{"compound": "K2MoO3S", "space_group": "C2/m, No. 12", "system": "(20-1) face, K termination above KOS", "method": "r2SCAN meta-GGA", "tensile surface stress averaged over directions [N/m]": 0.1}
{"compound": "vacancy-ordered double perovskite Cs2TeBr6", "space_group": "Fm-3m", "system": "(331) surface, ending in 2 Br (out of CsBr3) over CsBr (out of CsBr3) and Te", "method": "r2SCAN+rVV10", "tensile surface stress averaged over directions [N/m]": 0.0}
{"compound": "Tm-Cu-Sn compound TmCuSn", "space_group": "P6_3/mmc, No. 194", "system": "(21-30) face, Cu (out of CuSn) termination above Sn (out of CuSn) and 2 Tm", "method": "r2SCAN meta-GGA", "tensile surface stress averaged over directions [N/m]": 0.5}
{"compound": "NbFeGe (niobium iron germanide)", "space_group": "Amm2, No. 38", "system": "(120) face, a half-occupied layer of Fe termination above Nb", "method": "r2SCAN meta-GGA", "tensile surface stress averaged over directions [N/m]": -0.2}
{"compound": "Ca2GeB2O7", "space_group": "P-42_1m, No. 113", "system": "(100) face, O termination above Ca", "method": "r2SCAN meta-GGA", "tensile surface stress averaged over directions [N/m]": -0.8}
{"compound": "La-Rh-Bi compound LaRh2Bi2", "space_group": "P2_1/m, No. 11", "system": "(100) face, Bi termination above RhBi", "method": "r2SCAN meta-GGA", "tensile surface stress averaged over directions [N/m]": 1.0}
{"compound": "Sc3CoIn2", "space_group": "P4/mmm", "system": "(100) surface, ending in half a plane of Sc over CoIn2", "method": "r2SCAN meta-GGA", "tensile surface stress averaged over directions [N/m]": 1.2}
{"compound": "Cu2MgSnTe4 (copper magnesium tin telluride)", "space_group": "I-42m, No. 121", "system": "(101) face, a half-occupied layer of Mg termination above Te", "method": "r2SCAN+rVV10", "tensile surface stress averaged over directions [N/m]": -0.1}
{"compound": "NdRh2B2C", "space_group": "I4/mmm, No. 139", "system": "(112) face, B termination above NdRh2C", "method": "r2SCAN meta-GGA", "tensile surface stress averaged over directions [N/m]": 1.4}
{"compound": "Zr2Fe3Ge (zirconium iron germanide)", "space_group": "P6_3/mmc, No. 194", "system": "(10-12) face, Zr termination above 2 Fe, Zr and Fe", "method": "r2SCAN meta-GGA", "tensile surface stress averaged over directions [N/m]": 1.2}
{"compound": "NiB (nickel boride)", "space_group": "I4_1/amd, No. 141", "system": "(001) face, Ni termination above B", "method": "r2SCAN meta-GGA", "tensile surface stress averaged over directions [N/m]": 2.3}
{"compound": "Heusler Co2TaAl", "system": "(100) face, a half-occupied layer of Co termination above TaAl", "method": "r2SCAN meta-GGA", "tensile surface stress averaged over directions [N/m]": 3.0}
{"compound": "Ca2Fe9O13 (calcium iron oxide)", "space_group": "C2/m, No. 12", "system": "(001) face, a half-occupied layer of O termination above Fe", "method": "r2SCAN meta-GGA", "tensile surface stress averaged over directions [N/m]": 1.2}
{"compound": "Rh-Zn-In compound Rh3ZnIn3", "space_group": "R-3m, No. 166", "system": "(01-12) face, a half-occupied layer of Rh2In2 termination above RhZnIn", "method": "r2SCAN meta-GGA", "tensile surface stress averaged over directions [N/m]": 2.0}
{"compound": "Y5Pd4Si6", "space_group": "Immm", "system": "(100) surface, ending in Y5Pd4Si6 over Y5Pd4Si6", "method": "r2SCAN meta-GGA", "tensile surface stress averaged over directions [N/m]": 0.8}
{"compound": "SmPd2Ge2 (samarium palladium germanide)", "space_group": "I4/mmm, No. 139", "system": "(103) face, Pd termination above Ge", "method": "r2SCAN meta-GGA", "tensile surface stress averaged over directions [N/m]": 1.3}
{"compound": "α-YAl3", "system": "(0001) face, YAl3 termination above YAl3", "method": "r2SCAN meta-GGA", "tensile surface stress averaged over directions [N/m]": 1.8}
{"compound": "Tm-Ni-In compound TmNi4In", "space_group": "F-43m, No. 216", "system": "(110) face, a half-occupied layer of Ni termination above TmNi2In", "method": "r2SCAN meta-GGA", "tensile surface stress averaged over directions [N/m]": 1.9}
{"compound": "Mg-Cu compound MgCu2", "space_group": "Fd-3m, No. 227", "system": "(110) face, a half-occupied layer of Cu termination above MgCu", "method": "r2SCAN meta-GGA", "tensile surface stress averaged over directions [N/m]": 0.8}
{"compound": "Mg2V4O9 (magnesium vanadium oxide)", "space_group": "C2/c, No. 15", "system": "(10-1) face, a half-occupied layer of O termination above a half-occupied layer of O and O", "method": "r2SCAN meta-GGA", "tensile surface stress averaged over directions [N/m]": 0.2}
{"compound": "Gd2NiO4 (gadolinium nickel oxide)", "space_group": "I4/mmm, No. 139", "system": "(103) face, a half-occupied layer of O termination above O and Gd", "method": "r2SCAN+U", "tensile surface stress averaged over directions [N/m]": -0.3}
{"compound": "Sn-Bi compound SnBi3", "space_group": "R-3m, No. 166", "system": "(10-11) face, 2 Bi termination above SnBi", "method": "r2SCAN+rVV10", "tensile surface stress averaged over directions [N/m]": 0.5}
{"compound": "LuWO4 (lutetium tungsten oxide)", "space_group": "P2/c, No. 13", "system": "(11-1) face, O termination above 2 O", "method": "r2SCAN+U", "tensile surface stress averaged over directions [N/m]": 3.3}
{"compound": "Ge4Te3Se", "space_group": "P2/c, No. 13", "system": "(10-1) face, Ge4Te3Se termination above Ge4Te3Se", "method": "r2SCAN+rVV10", "tensile surface stress averaged over directions [N/m]": -0.3}
{"compound": "Y6P5Se", "space_group": "C2/m, No. 12", "system": "(10-1) face, Y6P5Se termination above Y6P5Se", "method": "r2SCAN meta-GGA", "tensile surface stress averaged over directions [N/m]": 1.5}
{"compound": "Zr4NbC4 (zirconium niobium carbide)", "space_group": "I4/m, No. 87", "system": "(110) face, a half-occupied layer of Nb termination above ZrC", "method": "r2SCAN meta-GGA", "tensile surface stress averaged over directions [N/m]": 0.6}
{"compound": "Nb2(PO4)3", "space_group": "C2/c, No. 15", "system": "(001) face, NbO2 termination above O", "method": "r2SCAN meta-GGA", "tensile surface stress averaged over directions [N/m]": 1.0}
{"compound": "Nb-Rh-Ir compound Nb4RhIr3", "space_group": "Pmmm, No. 47", "system": "(112) face, Nb4RhIr3 termination above Nb4RhIr3", "method": "r2SCAN meta-GGA", "tensile surface stress averaged over directions [N/m]": 3.4}
{"compound": "PrO", "space_group": "Fm-3m", "system": "(100) surface, ending in PrO over PrO", "method": "r2SCAN meta-GGA", "tensile surface stress averaged over directions [N/m]": 2.3}
{"compound": "SrS3 (strontium sulfide)", "space_group": "Aea2, No. 41", "system": "(010) face, S termination above SrS", "method": "r2SCAN+rVV10", "tensile surface stress averaged over directions [N/m]": 0.6}
{"compound": "La3Ni4Si4 (lanthanum nickel silicide)", "space_group": "Immm, No. 71", "system": "(114) face, Si termination above Si and LaNi", "method": "r2SCAN meta-GGA", "tensile surface stress averaged over directions [N/m]": 0.5}
{"compound": "monoclinic KCrF3", "system": "(021) face, 2 F termination above F", "method": "r2SCAN+U", "tensile surface stress averaged over directions [N/m]": 0.2}